Computed values

Calculations on H6 Rh1 Th1 (R-3m, #166) with DFT-r2SCAN yield a maximum ρλ over the transport axes of 19.2 ×10⁻¹⁶ Ω m².
With DFT-r2SCAN, we obtain for Pt2 Ru1 Ta3 (Pmma, #51) a computed electronic band gap Eg with SOC included of 0.00 eV.
Calculations on C19H13ClO2 (P2_1, #4) with r²SCAN+rVV10 yield a 2p-projected electron count per C site in the occupied bands of 2.8, a band center ε_2p − E_VBM of occupied C states of -4.74 eV, a 1s-projected electron count per H site in the occupied bands of 0.7, a band center ε_1s − E_VBM of occupied H states of -5.74 eV, a 2p-projected electron count per O site in the occupied bands of 4.5 and a band center ε_2p − E_VBM of occupied O states of -3.38 eV.
Calculations on Ca1 Rh1 Zn2 (Cmcm, #63) with DFT-r2SCAN yield a shortest Rh–Zn distance of 2.54 Å and a shortest Ca–Rh distance of 2.90 Å.
With r²SCAN+rVV10, we obtain for Ag2 Cs1 P2 Se6 (P-1, #2) an E_form of -0.36 eV per atom.
Calculations on O14 Rb2 Te2 U3 (P-1, #2) with DFT-r2SCAN yield an electron band mass of 39.00 m₀.
Calculations on Ir1 Nb14 Ta1 (Cmmm, #65) with DFT-r2SCAN yield a lightness (L*) of 82, an a* of 1, a CIE 1976 b* coordinate of 4 and a C* (CIELAB color) of 4.
With DFT-r2SCAN, we obtain for Ga3 Mn1 Sr1 (I-4m2, #119) a Drude plasma frequency of 3.46 eV, a Fermi velocity vF (rms) of 6.11 ×10⁵ m/s, a bulk resistivity × electron mean free path of 28.1 ×10⁻¹⁶ Ω m², a minimum plasma frequency of 1.58 eV, a ħω_p (max) of 4.09 eV and a ρλ product along the best axis of 20.8 ×10⁻¹⁶ Ω m².
Calculations on Al2 Ho1 (Fd-3m, #227) with DFT-r2SCAN yield a volume-normalized absorption cross section of a small nanosphere in water (400–700 nm) of 12 μm²/μm³ and a volume-normalized absorption cross section of a small nanosphere in water (700–1350 nm) of 4.0 μm²/μm³.
With DFT-r2SCAN, we obtain for Mn1 Nb2 Ni3 (P6_3/mmc, #194) a mean atomic volume of 13.2 Å^3/atom.
Calculations on the 121Sb Mössbauer parameters of Fr2 In1 K1 Sb2 (Ibam, #72) with r²SCAN+rVV10 yield an isomeric shift of Sb referred to InSb of 0.38 mm/s, a Sb quadrupole coupling constant of 11.19 mm/s, a main component Vzz of the EFG tensor at Sb of -25.5 ×10²¹ V/m² and a ηQ(Sb) of 0.16.
Calculations on Ra2NpCmO6 (C2/m, #12) with DFT-HSE06 yield a computed direct band gap of 3.15 eV.
Calculations on Cs1 Np1 Pt1 S3 (Cmcm, #63) with r²SCAN+rVV10 yield an average atomic basin volume of cesium from Bader analysis of 34.6 Å³, an average atomic basin volume of platinum from Bader analysis of 21.1 Å³, an average atomic basin volume of neptunium from Bader analysis of 18.3 Å³ and an average atomic basin volume of sulfur from Bader analysis of 26.5 Å³.
Calculations on Ti3Pd2In2 (R-3m) with DFT-r2SCAN yield an interband imaginary permittivity ε″ at 3 eV of 15 and an interband imaginary permittivity ε″ at 5 eV of 10.
With r²SCAN+rVV10, we obtain for Rb4Au2ICl (P2/m) a mean atomic volume of 41.2 Å^3/atom.
With DFT-HSE06, we obtain for Ba4CoOs2O12 (R-3m) a computed electronic band gap of 0.69 eV.
Calculations on SrCe(AsO4)2 (I-4) with DFT-r2SCAN yield a shortest As–O distance of 1.70 Å, a shortest Ce–O distance of 2.37 Å and a shortest Sr–O distance of 2.51 Å.
With DFT-r2SCAN, we obtain for Cu1 Hf2 Pt2 Zn1 (Ibam, #72) an optical dielectric constant (real part, 633 nm) of -0.35 and an imaginary part of the relative permittivity at 633 nm of 25.
Calculations on Ba3 Rh1 Zn1 (Pmmn, #59) with r²SCAN+rVV10 yield a maximum ρλ over the transport axes of 35.7 ×10⁻¹⁶ Ω m².
Calculations on C5H3CuN5O2 (C2/c, #15) with r²SCAN+rVV10 yield an electron effective mass me* along the a direction of 15 m₀.
With DFT-r2SCAN, we obtain for Al4 Ni5 Sc1 (P4/mmm, #123) a volume-normalized absorption cross section of a small nanosphere in water (400–700 nm) of 21 μm²/μm³ and a volume-normalized absorption cross section of a small nanosphere in water (700–1350 nm) of 7.8 μm²/μm³.
With r²SCAN+rVV10, we obtain for Au2 Cu1 F8 (P-1, #2) a computed direct band gap of 1.07 eV and a computed electronic band gap Eg with SOC included of 1.02 eV.
Calculations on Cs2RbPaF8 (I-4m2) with DFT-r2SCAN yield a computed direct band gap of 5.08 eV and a computed electronic band gap Eg with SOC included of 4.85 eV.
With DFT-r2SCAN, we obtain for Ga3 Rh1 Y2 (Cm, #8) a single-crystal elastic constant C11 of 143 GPa, a single-crystal elastic constant C12 of 74.8 GPa, a single-crystal elastic constant C13 of 48.8 GPa, a single-crystal elastic constant C22 of 154 GPa, a single-crystal elastic constant C23 of 81.9 GPa and a single-crystal elastic constant C33 of 142 GPa.
With DFT-r2SCAN, we obtain for Al1 Ni1 (C2/m, #12) a main component Vzz of the EFG tensor at Ni of 1.78 ×10²¹ V/m², a ηQ(Ni) of 0.04, a Ni quadrupolar coupling constant CQ (absolute value) of 6.97 MHz, a highest ν_NQR(Ni) of 3.49 MHz, a main component Vzz of the EFG tensor at Al of -0.97 ×10²¹ V/m² and a ηQ(Al) of 0.27.
With DFT-r2SCAN, we obtain for YNiRu2B (P4/mmm) a lightness (L*) of 78, an a* of -1, a CIE 1976 b* coordinate of 2 and a C* (CIELAB color) of 3.
Calculations on Ag2 O7 P2 (C2/m, #12) with DFT-r2SCAN yield a mean Bader effective charge QB of Ag of 1.16 e, a mean Bader effective charge QB of P of 3.88 e and a mean Bader effective charge QB of O of -1.44 e.
With DFT-r2SCAN, we obtain for the 119Sn Mössbauer parameters of N3 Nb2 Sc4 Sn3 (C2/c, #15) a mean IS (vs. CaSnO3 or SnO2) of 2.06 mm/s.
With DFT-r2SCAN, we obtain for Ag6 Ca1 Sr5 (Immm, #71) a lightness (L*) of 73, an a* of -5, a CIE 1976 b* coordinate of -8 and a C* (CIELAB color) of 10.
Calculations on Ag3 In1 La3 Mg2 (Amm2, #38) with DFT-r2SCAN yield an interband imaginary permittivity ε″ at 3 eV of 8.0 and an interband imaginary permittivity ε″ at 5 eV of 5.1.
Calculations on Cr4 Cu1 In1 Te8 (F-43m, #216) with r²SCAN+rVV10 yield a magnetization M of 0.85 μ_B/atom.
With DFT-r2SCAN, we obtain for Sc5PtAl4 (P4/mmm) a shortest Sc–Pt distance of 2.84 Å and a shortest Sc–Al distance of 2.92 Å.